Simulation summary

According to rev-vdW-DF2, cyclo[CH2CH2CH2CHCH] adsorbed on N-terminated ε-TaN(10-11) has a closest C(ads)–Ta(surf) contact of 2.22 Å, a closest H(ads)–Ta(surf) contact of 2.13 Å, a longest intra-adsorbate C-C bond length of 1.55 Å and an intramolecular C–H bond length of the adsorbed species of 1.15 Å.